{"formula": "CoPTe(010)", "sg": "P21/c", "case": "film thickness 5.8 Å", "xc": "HSE06", "calculated minimum direct band gap [eV]": 0.973}
{"formula": "ordered PdTeSe0.5S0.5(100)", "sg": "P21", "case": "film thickness 6.1 Å", "xc": "LDA", "calculated minimum direct band gap [eV]": 0.522}